{"compound": "cleavage of the Ge-H bond of GeH(SiH3)2-H (a cluster model of SiGe) by OH⁻ with N(CH3)4⁺ in aqueous solution", "system": "3 additional explicit water molecules, 1 M preassociated etchant, direct pathway without adduct formation", "method": "LC-ωPBE-D3(BJ)/SMD//B3LYP-D4", "remark": "this method missed its lab check; the change with temperature is unreliable; rough, as its top isn't a saddle; ωB97M-V's barriers for Ge and SiGe are far above those from measured etch rates", "log10 of the reaction rate per bond in 1/s from the Eyring equation at 80 °C with the preassociated etchant complex at 1 M": -7.8}
{"compound": "rupture of the In–As bond of In(OH)2(H2O)-AsH2 (a molecular model of InAs) on attack by acetic acid in water", "system": "3 extra explicit H2O, [etchant] = 1 M, incoming ligand coordinates to the metal first", "method": "ωB97M-V/C-PCM//B3LYP-D4", "remark": "this method missed its lab check; the change with temperature is unreliable; the metal has fewer neighbors than in many solids, so may react far more easily than its film; the metal may hold too few waters; ωB97M-V's barriers on metals are below measured ones", "log10 of the Eyring rate constant per bond (s⁻¹) at 80 °C and 1 M etchant": -5.1}